## SrHOI [P6₃mc], -2% biaxial strain in the (0001) plane
N12-SX results
calculated smallest direct gap: 4.609 eV

## Ca3CdO4 [Pmmm]
DFT-HSE06 results
calculated smallest direct gap: 4.235 eV